Calculated properties

With DFT-HSE06, we obtain for an As atom (bonded to 1 Ga at 2.45 Å, 1 Al at 2.66 Å and 1 In at 2.67 Å; 1.6 Å from the defect's centre; 0.7 Å into the In0.5Ga0.5As from the interface) at an As dangling bond (backed by one Al, one Ga and one In) with added F (charge -1; spin moment 1 μB; 0.3 Å into the In0.5Ga0.5As from the interface) in a stack of Al2O3 on As-terminated In0.5Ga0.5As(001) (remark: one small model of the interface; the alloy is an ordered stand-in; the passivant doesn't stay bonded at the defect; the defect has rebonded away from its first site) an arsenic partial atomic charge (IAO scheme, ground state) of -0.32 e.